Computed values

r²SCAN with HSE06 band edges gives Bi on Zn's site in Bi2ZnZrO6 (R3) (in the growth that favours it most) (remark: further charges may be stable) an E_f(q = +1, E_F = E_VBM) of -1.98 eV, an E_f(q = 0, E_F = E_VBM) of 1.45 eV and an E_f(q = -1, E_F = E_VBM) of 4.33 eV.
r²SCAN with HSE06 band edges gives the Al(Si) defect in Cu2HgSiTe2S2 (C2) (at the defect's most favorable μ limit) an E_f(q = 0, E_F = E_VBM) of 1.01 eV and an E_f(q = -1, E_F = E_VBM) of 1.04 eV.
r²SCAN with HSE06 band edges gives the V(Se) defect in Cu2HgGeSeS3 (Cm) (at the defect's most favorable μ limit) an E_f(q = 0, E_F = E_VBM) of 0.97 eV and an E_f(q = -2, E_F = E_VBM) of 2.79 eV.
r²SCAN with HSE06 band edges predicts that the Sc(Mg) defect in CuMg2AlSe4 (I-42m) (at the defect's most favorable μ limit) (remark: further charges may be stable) has an E_f(q = +1, E_F = E_VBM) of -0.21 eV, an E_f(q = 0, E_F = E_VBM) of 1.73 eV, an E_f(q = -1, E_F = E_VBM) of 4.46 eV and an E_f(q = -2, E_F = E_VBM) of 7.92 eV.